Sr2Ba5 (R-3m) / DFT (PBEsol) / bulk modulus K: 10 GPa
W2LuLaO8 (C2) / PET-OMAD-S (machine-learned potential) / bulk modulus K: 98 GPa
Pt5Cr (Cmmm) / DFT (PBEsol) / bulk modulus K: 267 GPa
NiTi2ZrSi4 (Pm) / PET-OMat-S (machine-learned potential) / bulk modulus K: 140 GPa
BaPt4B4 (I4/m) / DFT (PBEsol) / bulk modulus K: 186 GPa
Hf2TiS3Se3 (R3) / PET-OMat-S+D3(BJ) (machine-learned potential) / bulk modulus K: 41 GPa
ZrHfO (P3m1) / hybrid DFT (HSE06) / bulk modulus K: 183 GPa
PdIn2 (Fddd) / MACE-MPA-0 (machine-learned potential) / bulk modulus K: 73 GPa
Al3PtSr (Fmm2) / PET-OMAD-S (machine-learned potential) / bulk modulus K: 73 GPa
AuCs5P2 (R-3m) / DFT (PBEsol) / bulk modulus K: 19 GPa
CaFe2Si2 (Fmmm) / DFT (PBEsol) / bulk modulus K: 120 GPa
SnZn3Pb4Se4Te4 (C2/m) / MACE-MPA-0 (machine-learned potential) / bulk modulus K: 26 GPa